Computed values

Si2CN4 in Aea2, no. 41, Gd(C) by HSE06 => shortest Gd–N bond length, q = +3 2.35 Å, off-center displacement of Gd (charge state +3) 2.25 Å, shortest Gd–N bond length, q = +2 2.22 Å, off-center displacement of Gd (charge state +2) 2.45 Å, shortest Gd–N bond length, q = +1 2.18 Å, off-center displacement of Gd (charge state +1) 2.34 Å